Calculated properties

Mo on the Sc site at the Σ11 (113)[11̄0] symmetric tilt GB in L1_2 Al₃Sc, number of solute atoms per unit GB area = 1.81 nm⁻²; LAK + Landauer transport (remark: the same calculation in r2SCAN missed its lab check on pure metals' clean boundaries; may not be converged); specific resistance added to the clean boundary's: -0.13 fΩ m²; specific resistance: 1.64 fΩ m²; mean electron reflection probability: 48.4 %; Landauer conductance per area: 0.2946 ×10¹⁵ S/m²